Computed values

* a-In-Zn-O (cation ratio In:Zn = 1:2), H atom (neighbours Zn at 1.68 Å (which has 3 O), In at 1.86 Å (4 O), Zn at 1.99 Å (4 O); nearest O at 2.46 and 2.50 Å) at an O vacancy holding two H (charge +2; as one H on metal and a hydroxyl; the missing O was bonded to 1 In and 3 Zn; nearest metals Zn at 1.7 Å, In at 1.9 Å, Zn at 2.2 Å, Zn at 2.7 Å and In at 3.3 Å): HSE06 on r2SCAN geometries (remark: such values missed their lab check, which had only other elements; a learned potential made the glass; the sign means little, as η is near 1) quadrupolar coupling C_Q(²H) -0.052 MHz, electric field gradient asymmetry parameter 0.94
* hydroxyl-covered monoclinic ZrO2(-111) with a bridging OH density of 4.5 × 10¹⁴ cm⁻², surface O atom (bonded to 3 Zr, and to Ta of the adsorbate; 0.9 Å below the adsorbate-free surface's top heavy atom) beside the adsorbed product of the step O-H* + Ta(NtBu)(NEt2)3 → O-Ta(NtBu)(NEt2)2* + HNEt2, coverage 0.75 per nm²: r2SCAN+rVV10 (remark: the product may have lower forms) shortest O–Zr bond length 2.17 Å, longest O–Zr bond 2.36 Å, O(surface)-Ta(adsorbate) bond distance 2.14 Å
* clean (111) surface of copper, surface Cu atom (bonded to 9 Cu, and to O of the adsorbate; level with the adsorbate-free surface's top heavy atom; one of 3 alike) beside intact adsorbed OCH3, coverage 1.14 per nm²: r2SCAN on r2SCAN+rVV10 geometries ground-state Bader charge of Cu 0.19 e, Bader charge of Cu with the core hole (hole charge included) 0.68 e
* PtAl2 (platinum dialuminide) (Fm-3m), fluorite-type structure, under a constant hydrostatic tension of 2 GPa, in shear on (001) along [110], other stresses relaxed, stress and strain counted from the hydrostatic state: r²SCAN (remark: past the first instability in r2SCAN) volume strain ε_V under 35% applied shear strain -2.2 %, volume strain ε_V under 38.5% applied shear strain -2.2 %, volume strain ε_V under 42% applied shear strain -1.5 %, volume strain ε_V under 43.8% applied shear strain -1.0 %, volume strain ε_V under 45.5% applied shear strain -0.3 %
* N2TaTi (I41/amd), F bound to the Ta vacancy: r²SCAN (remark: not checked against measurements; the real crystal is probably full of vacancies, unlike this ideal one; the lone vacancy reconstructs, with one Ti atom moved from its own site to a site of Ta) log10 of the vacancy concentration per host atom required to trap 50% of the F at 100 °C -20.3, log10 of the vacancy concentration per host atom required to trap 50% of the F at 400 °C -11.2, log10 of the vacancy concentration per host atom required to trap 50% of the F at 800 °C -7.0
* amorphous Ga-Zn oxide (Ga:Zn = 1:1), O atom (bonded to 1 Ga and 2 Zn; 3.42 Å from the defect) at an O vacancy holding two H (charge +2; as one H on metal and a hydroxyl; the missing O was bonded to 2 Ga and 1 Zn; nearest metals Zn at 1.7 Å, Ga at 1.8 Å, Ga at 3.0 Å, Ga at 3.1 Å and Ga at 3.6 Å): HSE06 on r2SCAN geometries (remark: such values missed their lab check; a learned potential made the glass; includes a lasting rearrangement of the glass) oxygen-17 quadrupolar coupling C_Q 4.50 MHz
* gas-phase ion-pair formation e⁻ + Zr(NCO)(NMe2)3 → Zr(NMe2)3⁺ + NCO⁻ + e⁻: B2GP-PLYP-D3(BJ)//ωB97X-D3(BJ) (remark: not checked against measurements) minimum energy thermochemically required for the reaction at 0 K 7.13 eV
* Ti-substituted 4H-SiC (P63mc, dopant concentration 7.6×10²⁰ cm⁻³, 1.56% of C positions), periodic array of neutral dopants, site beside 4 Si (quasi-cubic), at the undoped r2SCAN lattice, site symmetry m, no spin-orbit coupling: LAK on r2SCAN geometries (remark: not checked against measurements) computed mean energy of the lowest Ti d level in the gap (above the valence band edge) 1.13 eV, computed bottom of the lowest Ti d level in the gap (above the valence band edge) 1.00 eV, computed top of the lowest Ti d level in the gap (above the valence band edge) 1.27 eV, filling of the lowest Ti d level in the gap 100 %, share on Ti of the lowest Ti d level in the gap 45 %
* amorphous In-Ga-Zn oxide (In:Ga:Zn = 1:3:6), O atom (bonded to 1 In, 1 Ga and 2 Zn; 3.47 Å from the defect) (the higher in shift of 2 such) at an O vacancy with one H 3.6 Å away (charge -1; as H on metal; the missing O was bonded to 4 Zn; the metals nearest to the vacant site are Zn at 1.6 Å, In at 1.6 Å, Zn at 1.9 Å, Zn at 3.3 Å and Zn at 3.5 Å): r²SCAN (remark: not checked against measurements; a learned potential made the glass; metals trap two of the electrons, and in HSE06 such forms are almost never as stable as charge +1; without the cell's charged background, about 0.2 eV higher per unit of positive charge; with the core hole its sign may differ) initial-state chemical shift of the O 1s binding energy from its mean in the defect-free film 0.28 eV, change in the atom's initial-state O 1s binding energy on introducing the defect 0.14 eV
* reaction Ni(PF3)2* → Ni(PF3)* + PF3* on Ni-terminated δ-Ni2Si(100) (axes b < a < c): optB88-vdW//rev-vdW-DF2 (remark: the same calculation in rev-vdW-DF2 missed its lab check; no saddle, as the path falls straight to the products; the top lies below the separated reactants or products) top of the proposed energy profile, referenced to the adsorbed reactant -0.09 eV
* Ta(CH3O)4(NH2)(ads) → Ta(CH3O)4(ads) + NH2(ads) on ε-TaN(10-11) (N termination): harmonic transition-state theory on RPBE//rev-vdW-DF2 300 °C reverse rate constant per site at unit coverages, log10(k/s⁻¹) -4.8
* clean monoclinic HfO2(001) surface, surface O atom (bonded to 2 Hf, and to Si of the adsorbate; 0.3 Å above the adsorbate-free surface's top heavy atom) beside reacted SiCl4 (split into Cl3Si (on Hf and O) and Cl (on Hf)), coverage 0.95 per nm²: r2SCAN+rVV10 (remark: the surface is metastable, as it has a lower form; includes a rearrangement of the slab; other products may be lower) shortest O–Hf bond length 2.15 Å, longest O–Hf bond 2.30 Å, O(surface)-Si(adsorbate) bond distance 1.60 Å
* a-Ga-Zn-O (cation ratio Ga:Zn = 1:2), O atom (of a hydroxyl; neighbours Ga at 1.87 Å (which has 4 O), Zn at 2.03 Å (4 O); H at 0.976 Å; 0.98 Å from the defect) at interstitial H (charge -1; as a hydroxyl; nearest metals Ga at 2.3 Å, Zn at 2.4 Å, Ga at 2.6 Å, Ga at 2.7 Å and Zn at 2.8 Å): r²SCAN (remark: not checked against measurements; a learned potential made the glass; it may ionize in a larger cell; metals trap two of the electrons, and in HSE06 such forms are almost never as stable as charge +1; without the cell's charged background, about 0.2 eV higher per unit of positive charge; with the core hole its sign may differ) initial-state chemical shift of the O 1s binding energy from its mean in the defect-free film 0.63 eV, change in the atom's initial-state O 1s binding energy on introducing the defect 0.24 eV
* O vacancy near the interface of orthorhombic Hf0.5Zr0.5O2(100) on amorphous Al2O3, 4.6 Å into the orthorhombic Hf0.5Zr0.5O2 from interface 2, at a site bonded to 1 Hf + 2 Zr: HSE (remark: one site in one model; shallow levels aren't counted) stable charge state (E_F at VBM of orthorhombic Hf0.5Zr0.5O2) 2 e, favoured charge state with the Fermi level at the conduction band edge of orthorhombic Hf0.5Zr0.5O2 -2 e
* α-aluminum oxide, aluminum-site lanthanum paired with hydrogen in an interstitial position (La(Al)–H(i)), charge 0, spin 1/2, about C1 symmetry, nucleus: H with 2 Al at 1.90 to 2.02 Å, 6 O at 1.97 to 2.15 Å and 1 La at 2.82 Å, part of the defect and with the most spin: PBEsol on HSE06 geometries (remark: this charge is never the stable one) isotropic hyperfine constant a of the ¹H nucleus 1260 MHz, ¹H dipolar hyperfine coupling T (A∥ = a_iso + 2T) 7.12 MHz, atomic spin population (Voronoi partitioning) 0.608 electrons
* Si(111), with one Cl on each top Si atom, etch step (*Si)2SiCl2 → the surface without it + SiCl2(g) (SiCl2 leaving; once the site has reacted with 1 HCl), 1.15 nm² cell: rev-vdW-DF2//r2SCAN+rVV10 (remark: r2SCAN+rVV10 missed its lab check on barriers; includes the strain of a crowded layer) reverse activation barrier relative to the adsorbed products 0.36 eV